Formula; System; Theory; Remark; Imaginary frequency (rest of the glass fixed) [cm⁻¹]; Ge–S distance (attacked atom to leaving atom) [Å]; Distance of the molecule's oxygen atom from the attacked germanium atom [Å]; O–H distance (O from the molecule, H the transferred atom) [Å]; Distance between the leaving S and the transferred H [Å]
a-GeS₂; reaction Ge-S + H2O → Ge-OH + H-S of one molecule with one Ge-S bond, at the saddle point, for one site chosen for a low-lying TS (bond length 2.15 Å, attacked Ge neighbors: 3 S, leaving S neighbors: 2 Ge, Ge–S–Ge angle: 105°); r2SCAN+rVV10; "a learned potential made the glass; the attacked bond doesn't fully break"; 1091; 2.31; 1.84; 1.40; 1.55